Simulation summary

At the r²SCAN level, VCoGe [Pnma] (remark: doubtful: the average over energy may be far from the value at the Fermi level itself, and can even change the other way) shows a density of states within about 0.4 eV of the Fermi level of 0.775 states/eV per atom.
At the mBEEF level, PtSnVSe6 [Cm] (no spin) shows a density of states within about 0.4 eV of the Fermi level of 0.479 states/eV per atom.
According to LDA, Pt2SnHfS8 [P2/m] (-2% biaxial strain in the (001) plane) has a density of states within about 0.4 eV of the Fermi level of 0.262 states/eV per atom.
According to PBEsol, Zr6Zn7 [R-3m] has a density of states within about 0.4 eV of the Fermi level of 0.887 states/eV per atom, a shear modulus (Hill average) of 58.64 GPa, a Young's modulus (Hill average) of 149.9 GPa, an elastic constant C11 of 192.7 GPa, an elastic constant C12 of 75.36 GPa and an elastic constant C13 of 70.54 GPa.
According to WC, Ta4V6GeSi [P-3m1] (-1% biaxial strain in the (0001) plane) has a density of states within about 0.4 eV of the Fermi level of 1.015 states/eV per atom.
According to r²SCAN, Co7RuTa4 [P2/m] (+2.4% biaxial strain in the (001) plane) has a density of states within about 0.4 eV of the Fermi level of 1.021 states/eV per atom, a spin polarisation near the Fermi level of -6.04 % and a largest spin moment on one atom of 1.591 μB.
At the rMS-RPBEl level, ordered Ge2.5Si2.5C2 [R3m] (at 8 GPa) shows a density of states within about 0.4 eV of the Fermi level of 0.181 states/eV per atom.
At the PBEsol level, Ga2Mo [P6222] (+1.5% biaxial strain in the (0001) plane) shows a density of states within about 0.4 eV of the Fermi level of 0.451 states/eV per atom, an energy relative to the unstrained cell of 7.638 meV/atom and a mean in-plane stress, positive in tension of 4.643 GPa.
At the r²SCAN+rVV10 level, Ta3WTi2C6 [P-3m1] (+0.5% uniaxial strain along [11-20]) shows a density of states within about 0.4 eV of the Fermi level of 0.314 states/eV per atom, an energy relative to the unstrained cell of 0.440 meV/atom and a uniaxial stress, positive in tension of 2.516 GPa.
According to LDA, Al3RuHf2 [P63/mmc] (+3.6% uniaxial strain along [11-20], other dimensions held) has a density of states within about 0.4 eV of the Fermi level of 0.800 states/eV per atom.
At the HSE06 level, Zn2Rh4TiGe [I4mm] shows a density of states within about 0.4 eV of the Fermi level of 0.212 states/eV per atom.
According to rev-vdW-DF2, CoIr5 [C2/m] (spins parallel) has a density of states within about 0.4 eV of the Fermi level of 1.194 states/eV per atom, a spin polarisation near the Fermi level of 1.45 % and a largest spin moment on one atom of 0.822 μB.
According to PBEsol, Al2CoCu2Nb [Pmma] has a density of states within about 0.4 eV of the Fermi level of 0.557 states/eV per atom.
At the PBEsol level, Ta4Co7Ag [R-3m] (-3% uniaxial strain along [1-100], other dimensions held) shows a density of states within about 0.4 eV of the Fermi level of 1.333 states/eV per atom, a largest spin moment on one atom of 0.000 μB, an energy relative to the unstrained cell of 16.54 meV/atom and a uniaxial stress, positive in tension of -14.40 GPa.
According to PBEsol, Ag7PrO12 [Im-3] has a density of states within about 0.4 eV of the Fermi level of 0.343 states/eV per atom.
According to PBEsol, GaAlNi3Ta [Pmmm] has a density of states within about 0.4 eV of the Fermi level of 0.670 states/eV per atom.
At the PBEsol level, AgCa2 [Pnma] shows a density of states within about 0.4 eV of the Fermi level of 0.802 states/eV per atom and an energy relative to the I4/mcm structure of 19.63 meV/atom.
At the r²SCAN+D3(BJ) level, W3TaSe8 [Pmm2] shows a density of states within about 0.4 eV of the Fermi level of 0.257 states/eV per atom.
At the PBEsol level, Cu3As2O8 [P-1] (-2.25% uniaxial strain along [100], other dimensions held) (remark: not the ground state) shows a density of states within about 0.4 eV of the Fermi level of 0.269 states/eV per atom, a spin polarisation near the Fermi level of 10.68 %, a largest spin moment on one atom of 0.535 μB, an energy relative to the unstrained cell of 2.708 meV/atom and a uniaxial stress, positive in tension of -3.276 GPa.
At the TM level, Mn2ScBa3O9 [P-3m1] shows a density of states within about 0.4 eV of the Fermi level of 0.730 states/eV per atom and a largest spin moment on one atom of 2.394 μB.
At the mTASK level, PbSi6C3Ge4 [Imm2] shows a density of states within about 0.4 eV of the Fermi level of 0.151 states/eV per atom.
At the mBEEF level, Si3GeSn2 [P3m1] shows a density of states within about 0.4 eV of the Fermi level of 0.145 states/eV per atom.
At the r²SCAN level, Ru3WNb2Ti2 [P4mm] (P4mm order with 17% unlike pairs) shows a density of states within about 0.4 eV of the Fermi level of 0.570 states/eV per atom.
At the TM level, orthorhombic CoMnSi (+2% uniaxial strain along [010], other dimensions held) shows a density of states within about 0.4 eV of the Fermi level of 0.471 states/eV per atom, a spin polarisation near the Fermi level of -28.73 % and a largest spin moment on one atom of 3.161 μB. Experimentally, unstrained CoMnSi (TiNiSi type, Pnma) has an ordered moment of 3 μB (for Mn, approximate).
At the WC level, ordered Hf1.5Ti0.5BiAs [P-3m1] (P-3m1 order with 50% unlike pairs) shows a density of states within about 0.4 eV of the Fermi level of 0.376 states/eV per atom.
According to r²SCAN, Ta2VTiHfC5 [Pm] (+2.4% biaxial strain in the (001) plane, other dimensions held) has a density of states within about 0.4 eV of the Fermi level of 0.324 states/eV per atom, an energy relative to the unstrained cell of 25.71 meV/atom and a mean in-plane stress, positive in tension of 15.06 GPa.
According to HSE06, Co2Zr2HfSc2 [P1] (-2% uniaxial strain along [100]) has a density of states within about 0.4 eV of the Fermi level of 0.824 states/eV per atom.
According to HSEsol, SnHf3O2 [C2/m] has a density of states within about 0.4 eV of the Fermi level of 0.275 states/eV per atom.
According to PBEsol, GeAs2S2Te2 [Pmm2] (on the lattice of GeSb2S2Te2) has a density of states within about 0.4 eV of the Fermi level of 0.339 states/eV per atom.
At the r²SCAN+rVV10 level, ordered MnGa0.25Al0.75 [Pmmm] (no spin) shows a density of states within about 0.4 eV of the Fermi level of 1.759 states/eV per atom.
According to r²SCAN, BiAg3Se4 [Pc] has a density of states within about 0.4 eV of the Fermi level of 0.590 states/eV per atom and an energy relative to the I-42m order of 29.33 meV/atom.
According to MS-PBEl, Al5Ru6P [Immm] has a density of states within about 0.4 eV of the Fermi level of 0.573 states/eV per atom.